* orthorhombic Ga3AlAsSbP2 (space group Pmm2, orthorhombic): PBEsol vL (polycrystal) 5.322 km s⁻¹, transverse wave speed cT in a polycrystalline solid 3.061 km s⁻¹, Debye temperature from elastic constants 357.4 K
* CaMgLaAg (space group F-43m): PET-MAD-S 1.6 (machine-learned potential) vL (polycrystal) 3.701 km s⁻¹, transverse wave speed cT in a polycrystalline solid 2.031 km s⁻¹, Debye temperature from elastic constants 220.9 K
* Cs2SCl6 (space group Fm-3m): PET-OMAD-S (machine-learned potential) vL (polycrystal) 2.876 km s⁻¹, transverse wave speed cT in a polycrystalline solid 1.825 km s⁻¹, Debye temperature from elastic constants 193.9 K
* cubic MgAuSb (space group F-43m, cubic): PET-OMat-S (machine-learned potential) vL (polycrystal) 3.212 km s⁻¹, transverse wave speed cT in a polycrystalline solid 1.426 km s⁻¹, Debye temperature from elastic constants 168.1 K